Q: What does PBE0@PBE give for the InNaSe2(11-20) surface (R-3m, #166) (9.9 Å film)?
A: The E_vac − E_CBM is 3.4 eV.

Task: estimate the HSE06 hybrid DFT result for Cs2SiH2F4 (C2/m, #12) (remark: doubtful: it includes the strain energy of another functional's geometry).
Answer: formation energy per atom -2.3 eV/atom

Task: estimate the DFT (PBEsol) result for CuAgMg (P4/nmm, #129).
Answer: formation energy per atom -0.1 eV/atom

Q: What does DFT (PBEsol) give for Cl substituting for Se in Zn7S4Se3 (R3, #146) (1 in 6)?
A: The substitution energy E_sub is 1.4 eV.

Task: estimate the r2SCAN meta-GGA result for a neutral Y interstitial in Y2ZrO5 (C2/c) (32-atom cell).
Answer: maximum host-atom displacement Δr_max 0.424 angstrom

Q: What does r2SCAN+SOC give for Se substituting for S (3-fold site) in LaCuS2 (P21/c) (1 in 16) (remark: doubtful: it includes the strain energy of another functional's geometry)?
A: The substitution energy E_sub is 0.3 eV.

Task: estimate the r2SCAN meta-GGA result for Fe substituting for Co (site 5 of 7) in NiCo7SiGe3 (Pm, #6) (1 in 14).
Answer: unit-cell parameter a 4.972 angstrom, lattice constant b 3.808 angstrom, lattice constant c 7.132 angstrom, average of the 13 shortest interatomic distances from the doping site 2.583 angstrom and ΔV/V (per-atom volumes) 0.874 %

Task: estimate the HSE06 hybrid DFT result for Se substituting for vanadium in zircon-type yttrium vanadate (1 in 6) (remark: doubtful: it includes the strain energy of another functional's geometry).
Answer: substitution energy E_sub 8.5 eV